DFT results

the reaction CH3CH2CH2CH3* → CH3CH2CH2CH2* + H* on Si-terminated C54-TiSi2(111) by harmonic transition-state theory on rev-vdW-DF2 (remark: this method missed its lab check on barriers) -> log10 of the rate constant of the forward reaction in s⁻¹ at 200 °C -2.6, log10 of the rate constant of the forward reaction in s⁻¹ at 300 °C -0.2, log10 of the rate constant of the forward reaction in s⁻¹ at 400 °C 1.5, common logarithm of the rate constant of the back reaction in s⁻¹ per site, at 300 °C and unit coverages 1.8, log10 of the reactive sticking probability at 300 °C -12.6
the reaction Ru(Me-amd)2(CO)2* + H* → Ru(Me-amd)(CO)2* + HMe-amd* on Ru(0001), HMe-amd: N,N'-dimethylacetamidine, Me-amd: N,N'-dimethylacetamidinate by harmonic transition-state theory on r2SCAN+rVV10//rev-vdW-DF2 (remark: the same calculation in rev-vdW-DF2 missed its lab check on barriers; the saddle is only one stage's, and another may be higher; DFT didn't follow the whole path) -> log10 of the forward rate constant in s⁻¹ at 200 °C, per site at unit coverages 5.3, log10 of the forward rate constant in s⁻¹ at 300 °C, per site at unit coverages 6.8, log10 of the forward rate constant in s⁻¹ at 400 °C, per site at unit coverages 7.9, common logarithm of the rate constant of the back reaction in s⁻¹ per site, at 300 °C and unit coverages -3.0
surface step Al(C₂H₅)₃* + RuF₅* → Al(C₂H₅)₃F* + RuF₄* on the aluminum-terminated (100) face of RuAl by harmonic transition-state theory on rev-vdW-DF2 (remark: this method missed its lab check on barriers; a lower minimum lies just before the saddle; only an estimate, as no saddle converged; further bonds break past the saddle) -> log10 of the forward rate constant in s⁻¹ at 200 °C, per site at unit coverages 10.9, log10 of the forward rate constant in s⁻¹ at 300 °C, per site at unit coverages 11.4, log10 of the forward rate constant in s⁻¹ at 400 °C, per site at unit coverages 11.7
IrH(PF₃)₂* fragmentation step giving IrH(PF₃)* + PF₃* on an Ir(111) slab by harmonic transition-state theory on RPBE//rev-vdW-DF2 (remark: the saddle has no imaginary mode on a rigid slab) -> log10 of the rate constant of the forward reaction in s⁻¹ at 200 °C 5.7, log10 of the rate constant of the forward reaction in s⁻¹ at 300 °C 6.9, log10 of the rate constant of the forward reaction in s⁻¹ at 400 °C 7.7, common logarithm of the rate constant of the back reaction in s⁻¹ per site, at 300 °C and unit coverages 6.5